[PBEsol] Cd2Zn2SSe3 (space group P3m1): enthalpy of formation = -0.61 eV per atom
[r²SCAN] Be4RuGe (space group F-43m): enthalpy of formation = -0.23 eV per atom
[r²SCAN] Cs2RhCl5 (space group P4/mmm): enthalpy of formation = -1.57 eV per atom
[LDA] Y4SiO8 (space group C2/m) (remark: doubtful: it includes the strain energy of another functional's geometry): enthalpy of formation = -3.58 eV per atom